First-principles data

r2SCAN+rVV10//rev-vdW-DF2 gives the reaction SiHCl3* → SiHCl2* + Cl* on Si-terminated Mo3Si(110) precovered with 3.7 N(CH3)2 per nm² (1.35 nm² cell) (remark: the same calculation in rev-vdW-DF2 missed its lab check on clean surfaces' barriers; the layer rearranges into a higher form than its reference, and a lower one may exist; the barrier may be too high, as the path starts above the reactants' lowest state; the search may have missed a lower arrangement of the layer; a lower path may have been missed; DFT didn't follow the whole path) a reverse activation barrier from the separately adsorbed products of 2.03 eV.
r2SCAN+rVV10 predicts that the etch step (*Ge)2(*SiCl)GeCl → the surface without it + GeCl2(g) (GeCl2 leaving, with its neighbour's Cl; once the site has reacted with 1 Cl2) on bare Si0.5Ge0.5(100), with buckled dimers (p(2×2)) (1.22 nm² cell) (remark: one random arrangement of the alloy; the saddle covers only part of the step; the saddle may be that of another motion) has a Ge-Cl distance at the transition state (a bond that the reaction forms) of 3.22 Å, a Si-Cl distance at the transition state (a bond that the reaction breaks) of 2.10 Å, a Ge-Ge distance at the transition state (a bond that the reaction breaks, shorter of two) of 2.54 Å, a Ge-Ge distance at the transition state (a bond that the reaction breaks, longer of two) of 3.82 Å and a Ge-Si distance at the transition state (a bond that the reaction breaks) of 3.62 Å.
DD-r2SCAN gives the (Li(i)–Au(Si)) defect complex in diamond cubic silicon (μ_tot(q = 0) = 2 μB, μ_tot(q = -1) = 1 μB) (remark: the spin is unsure; the carrier changes its orbital on the way; such barriers missed their lab check, and real ones can be far lower) a Marcus capture barrier (electron capture at charge 0) of 0.23 eV and a Marcus capture barrier (hole capture at charge -1) of 0.98 eV.
rev-vdW-DF2 gives the band of the antisymmetric C-H stretch of CH3 bonded to Si (2 modes per cell) at the reacting site after the step SiHMe3 → SiMe3* + H* on bare (110)-oriented Mo (cell area 1.1 nm²) (remark: not checked against measurements; the product may have lower forms) an infrared intensity (per cell, field normal to the surface) of 2.6 km/mol.
HSE06 predicts that the (Ti(Mg)–Li(Mg)) defect complex in periclase (magnesium oxide) (lowest formation energy configuration for each q) (remark: the supercell may bias an open shell's anisotropy; not checked against measurements) has a slope of the formation energy with tensile biaxial strain in the (001) plane (charge -1, Fermi level at the valence band top, minimum over orientations) of -67 meV/%, a slope of the formation energy with tensile biaxial strain in the (001) plane (charge -1, Fermi level at the valence band top, maximum over orientations) of -31 meV/%, a slope of the formation energy with tensile strain under uniaxial stress along [110] (charge -1, Fermi level at the valence band top, minimum over orientations) of -32 meV/% and a slope of the formation energy with tensile strain under uniaxial stress along [110] (charge -1, Fermi level at the valence band top, maximum over orientations) of -12 meV/%.
G0W0@ωB97X-D3(BJ)//ωB97X-D3(BJ) predicts that gaseous Ti(OiPr) (name: isopropoxotitanium) (remark: not checked against measurements; a ground state's spin is unsure) has a binding energy of occupied level 1 (counted from the highest, with levels of like energy grouped) of 6.5 eV, a binding energy of occupied level 2 (counted from the highest, with levels of like energy grouped) of 6.8 eV, a binding energy of occupied level 3 (counted from the highest, with levels of like energy grouped) of 9.9 eV, a binding energy of occupied level 4 (counted from the highest, with levels of like energy grouped) of 12.7 eV, a binding energy of occupied level 5 (counted from the highest, with levels of like energy grouped) of 13.3 eV and a binding energy of occupied level 6 (counted from the highest, with levels of like energy grouped) of 13.7 eV.
PBEsol + defect scattering theory predicts that an added Cl atom in TiSi2 (titanium disilicide) [Fddd] (on the Si sublattice, displacing the host Si, axes ordered a < b < c) (remark: not checked against measurements; less reliable, as a host atom has left its site) has a residual resistivity in the dilute limit (averaged over directions) of 19.7 μΩ cm per at.%.
HSE06 on r2SCAN geometries predicts that a metal with a share of the trapped electrons at an O vacancy (charge 0) in a-InGaZnO (In:Ga:Zn = 1:4:1) (remark: such values missed their lab check; a learned potential made the glass; some sites include a lasting rearrangement of the glass) has a size of the quadrupole coupling C_Q of ⁶⁷Zn (mean over 4 sites where that is Zn) of 27.2 MHz, a size of the quadrupole coupling C_Q of ⁶⁷Zn (lowest of 4 sites where that is Zn) of 14.9 MHz, a size of the quadrupole coupling C_Q of ⁶⁷Zn (highest of 4 sites where that is Zn) of 44.4 MHz, a scatter (1σ) of the size of the quadrupole coupling C_Q of ⁶⁷Zn (over 4 sites where that is Zn) of 14.7 MHz, a size of the quadrupole coupling C_Q of ⁷¹Ga (mean over 44 sites where that is Ga) of 21.8 MHz and a size of the quadrupole coupling C_Q of ⁷¹Ga (lowest of 44 sites where that is Ga) of 6.3 MHz.
DD-PBE0 on HSE06 geometries gives Al on Zr's site next to Cl on O's site in monoclinic ZrO2 [P21/c] (charge -1, spin 1/2, on the O site with 3 Zr at a mean 2.09 Å, about C1 symmetry, nucleus: Zr with 7 O at 2.03 to 2.33 Å, 3.96 Å from the atom with the most spin) (remark: hardly checked against measurements for such a metal; the orbital term is left out, and may be large; the isotropic part lacks core polarization) an axial ⁹¹Zr hyperfine coupling b (A∥ = a + 2b) of 0.82 MHz.
r²SCAN predicts that α-In2Se3-prototype monolayer AlGaS2Se (top to bottom S-Ga-Se-Al-S) (AbCaB (6-fold/6-fold, centred middle anion) vs. polar phase with 4-fold metal at bottom, variable cell) (remark: not checked against measurements) has an energy relative to the polar form of 42.25 meV per 5-atom cell.
r2SCAN+rVV10 predicts that the band of the scissor of CH2 bonded to C and Rh (mixed with the antisymmetric deformation of CH3 bonded to C; one mode per cell) at the reacting site after the step ZnEt2 → ZnEt* + Et* on bare (111)-oriented Rh (cell area 1.0 nm²) (remark: such values missed their lab check in r2SCAN+rVV10; the product may have lower forms) has a harmonic wavenumber of 1421 cm-1 and a harmonic wavenumber with D in place of H of 1043 cm-1.
LAK on r2SCAN geometries gives an O atom (bonded to 2 In and 2 Zn; 3.89 Å from the defect) at an O vacancy (charge 0; the missing O was bonded to 2 Ga and 1 Zn; nearest metals Ga at 1.3 Å, Zn at 1.9 Å, Ga at 2.7 Å, Zn at 2.8 Å and In at 3.4 Å) in a-InGaZnO (In:Ga:Zn = 2:1:2) (remark: such values missed their lab check; a learned potential made the glass; includes a lasting rearrangement of the glass) a quadrupole coupling C_Q of ¹⁷O of 3.85 MHz.
r2SCAN-D4//ωB97X-D3(BJ) predicts that gaseous RuH(iPr-amd)(CO)2 (name: dicarbonyl(N,N'-diisopropylacetamidinato)hydridoruthenium) (remark: not checked against measurements) has a vertical ionization energy of 7.11 eV, an adiabatic ionization energy of 6.89 eV, a vertical electron affinity of 0.66 eV, an adiabatic electron affinity of 1.02 eV and an anion vertical detachment energy of 1.69 eV.
DD-PBE0 on HSE06 geometries predicts that the point defect Li(Ga) in beta-gallium(III) oxide [C2/m] (charge -1, spin 1/2, on the Ga site with 4 O at a mean 1.84 Å, about Cs symmetry, nucleus: O with 2 Ga at 2.01 Å and 1 Li at 2.03 Å, with the most spin) has an isotropic ¹⁷O hyperfine coupling a of -48.8 MHz, an axial ¹⁷O hyperfine coupling b (A∥ = a + 2b) of -135 MHz, a quadrupole coupling eQVzz/h of ¹⁷O of -14.8 MHz and a net spin on the atom (in its Voronoi cell) of 0.922 electrons.
optB86b-vdW gives 1L AlSe (GaSe type) on polar 1L Ga2Se3 (α-In2Se3 type) (1×1 over 1×1 cells, polar monolayer strained to match, polarization oriented toward GaSe-type AlSe on the side with the fourfold-coordinated metal) (remark: not checked against measurements; sensitive to the choice of valence shells) an interlayer binding energy of 19.14 meV/Å² and an interlayer spacing between the facing atomic planes of 3.250 Å.
PBEsol ΔSCF on HSE06 geometries gives an O atom (bonded to 2 Si at 1.63 to 1.64 Å with an angle of 149°; 1.6 Å from the defect's centre; 0.7 Å into the Si from the interface) at a Si dangling bond (backed by two Si and one O) (charge 0; spin moment 1 μB; 1.3 Å into the Si from the interface) in a stack of SiO2 on Si(001) (remark: atoms' shifts narrowly missed their lab check; one small model of the interface; the mean of any spin-split line; includes this model's interface dipole) a core-level O 1s binding-energy shift (relative to the mean line inside the amorphous SiO2 without the defect) of -1.52 eV.